Calculated properties

At the HSE06 ΔSCF on r2SCAN+rVV10 geometries level, a C atom (in a molecule with no bond to the surface; bonded to H, 2 C and Ru; one of 5 alike) of intact adsorbed RuCpEt(CO)2 on (101) face of alpha-cristobalite SiO₂ carrying 4.9 hydroxyls per square nanometre as single silanols (adsorbed at a surface density of 0.61 × 10¹⁴ per cm²) (remark: not checked against measurements) shows a core-level C 1s binding-energy shift (relative to C bonded to H, 2 C and Ru in gaseous RuCpEt(CO)2) of -0.05 eV.

According to HSE06 ΔSCF on r2SCAN+rVV10 geometries, a C atom (bonded to 3 H and N; C-N 1.45 Å; one of 7 alike) of intact adsorbed Hf(NMe2)4 on bare (1̄11) surface of monoclinic HfO₂ (adsorbed at a surface density of 0.76 × 10¹⁴ per cm²) (remark: not checked against measurements) has a C 1s CLS referenced to C bonded to 3 H and N in free Hf(NMe2)4, average of 8 like atoms of -0.48 eV.